{"compound": "polar orthorhombic (Pca21) HfO2 with Lu on 6.25% of the cation sites and compensating vacancies on 1.56% of the O sites", "system": "ε = 0% (biaxial), (001) film, Hf30Lu2O63 SQS supercell, uniform P reversal, oxygen moving across the cation planes via a Pbcm structure", "method": "DFT (r2SCAN)", "remark": "the same calculation in r2SCAN+rVV10 missed its lab check; real films switch at far lower fields", "intrinsic coercive field from the path's steepest slope (forward) [MV/cm]": 19.7, "intrinsic coercive field from the path's steepest slope (backward) [MV/cm]": 19.6}
{"compound": "polar orthorhombic (Pca21) Hf0.25Zr0.75O2 with Mg on 3.12% of the cation sites and compensating vacancies on 1.56% of the O sites", "system": "0 GPa, one Zr24Hf7MgO63 quasirandom supercell, spatially uniform +P to −P switching, tetragonal pathway", "method": "DFT (LDA)", "remark": "the same calculation in r2SCAN+rVV10 missed its lab check; real films switch at far lower fields", "intrinsic coercive field from the path's steepest slope (forward) [MV/cm]": 9.6, "intrinsic coercive field from the path's steepest slope (backward) [MV/cm]": 7.8}